First-principles data

orthorhombic thallium copper hafnium selenide TlCuHfSe3 (Pnma)
functional: r2SCAN+rVV10
bulk modulus: 43 GPa

GdHg5 (P-62m), (11-20) surface
functional: r2SCAN meta-GGA
surface energy γ: 0.52 J m-2

KRuP (P4/nmm)
functional: r2SCAN+rVV10
E_form: -0.64 eV atom⁻¹

Y10Tl3Sb3 (P-62m)
functional: r2SCAN+rVV10
remark: the magnetic order is undecided
net spin moment: 0.09 μ_B/atom